DFT results

* Sr<sub>4</sub>Zn (I4/m, no. 87): PET-MAD-S 1.6 (machine-learned potential) lowest ω<sub>opt</sub>(Γ) (< 0 if imaginary) 52.16 cm-1
* Ag<sub>2</sub>Te<sub>2</sub>S (C2/m, no. 12): DFT (PBEsol) lowest ω<sub>opt</sub>(Γ) (< 0 if imaginary) 28.18 cm-1
* Pd<sub>6</sub>Ge<sub>2</sub>Sb (P-62m, no. 189): DFT (PBEsol) lowest ω<sub>opt</sub>(Γ) (< 0 if imaginary) 53.83 cm-1
* NbCr2Se6 (C2/m): rVV10 lowest ω<sub>opt</sub>(Γ) (< 0 if imaginary) 46.58 cm-1